When GaAl6N7 (R3m) (+3% biaxial strain in the (0001) plane) is calculated with PET-OMAD-S+D3(BJ) (machine-learned potential), the strain energy is 25.77 meV per atom and the mean in-plane stress σ∥ (positive = tensile) is 12.60 GPa.